At the vdW-DF-cx level, Hf$_3$N$_2$O$_3$ in Cmcm (-1.5% strain applied along the [100] axis) shows a hole conductivity effective mass (directional harmonic mean) of 0.871 m_e.

At the DFT-PBE level, ordered Mg$_{0.2}$Cd$_{0.4}$Zn$_{0.4}$O in C2/m (-1.5% strain applied along the [100] axis) shows a hole conductivity effective mass (directional harmonic mean) of 1.299 m_e, an E$_{strain}$ of 1.250 meV/atom and a uniaxial stress (+ tensile, − compressive) of -2.206 GPa.

At the DFT (LDA) level, PbSi2C3 in P63mc shows a hole conductivity effective mass (directional harmonic mean) of 0.518 m_e.

At the DFT-PBE level, SrTi2SnO6 in R32 shows a hole conductivity effective mass (directional harmonic mean) of 1.057 m_e.

At the DFT-r2SCAN level, galaxite (Al$_2$MnO$_4$) (remark: doubtful) shows a hole conductivity effective mass (directional harmonic mean) of 2.379 m_e.

At the DFT-PBEsol level, Al$_2$InAs$_2$Sb in Imm2 shows a hole conductivity effective mass (directional harmonic mean) of 0.114 m_e.

According to RPBE, α-Si$_3$N$_4$ ((10$\bar{1}$0) biaxial strain, ε = +1.6%) (remark: doubtful) has a hole conductivity effective mass (directional harmonic mean) of 1.465 m_e.

At the LAK level, Zr$_3$SiO$_8$ in P2/m shows a hole conductivity effective mass (directional harmonic mean) of 2.168 m_e.

According to r²SCAN+D3(BJ), BiNaS$_2$ in R$\bar{3}$m ((0001) biaxial strain, ε = -0.8%) (remark: doubtful) has a hole conductivity effective mass (directional harmonic mean) of 1.240 m_e.

According to DFT-PBEsol, Al$_6$GaN$_7$ in R3m (under 10 GPa pressure) has a hole conductivity effective mass (directional harmonic mean) of 0.735 m_e.

At the DFT-PBEsol level, BaGaBO3H2 in P63/m shows a hole conductivity effective mass (directional harmonic mean) of 1.814 m_e.

According to PBEsol+D3, ordered Cd$_{0.5}$Zn$_{0.5}$S$_{0.5}$Se$_{0.5}$ in P3m1 has a hole conductivity effective mass (directional harmonic mean) of 0.288 m_e.